Q: What does HSE06@PBE give for a neutral vacant sulfur site (site 2 of 3) in ordered GaSe0.25S0.75 [P3m1, No. 156] (under -2.4% of biaxial strain in the (0001) plane, 32-atom cell)?
A: The theoretical widest gap near the Fermi level is 1.060 eV and the theoretical gap between filled and empty levels is 1.060 eV.

Q: What does r²SCAN+rVV10 give for a 2D slab of TiS2 [P-3m1, No. 164] (3 layers)?
A: The cleavage energy is 0.36 J/m².

Task: estimate the HSE06@PBE result for the (11-20) surface of Ga2AlP3 [P3m1] (5.8 Å film).
Answer: ionization potential 5.94 eV

Task: estimate the PBE result for a selenium dopant on a fluorine site (site 3 of 3) in InBF4 [Pnma, No. 62] (1 in 16) (remark: doubtful).
Answer: net spin moment of the cell 0.500 μB and largest spin moment on one atom 0.129 μB

Q: What does HSE06@PBE give for ordered CdS0.5Se0.5 (11-20) [R3m, No. 160] (4.2 Å film)?
A: The electron affinity is 3.58 eV.

Task: estimate the PBE result for a 2D slab of ordered GaTe0.5Se0.5 [R3m, No. 160] (2 layers).
Answer: hole mass (harmonic mean over directions) 0.211 m_e

Q: What does optB86b-vdW give for a (11-20) thin film of LiGaTe2 (about 11 Å thick (on the ordered crystal's own axes), with Se for the outermost Te)?
A: The electron affinity is 4.66 eV.

Task: estimate the PET-OMAD-S (machine-learned potential) result for As substituting for Si in Ge7Si [R3] (1 in 4).
Answer: substitution energy -0.01 eV